DFT results

Ag2S (P212121), on the lattice of Ag2Se
functional: DFT-r2SCAN
nearest-neighbor distance averaged over all atoms: 2.611 Å
average nearest-neighbor distance at the 6-coordinate S site: 2.718 Å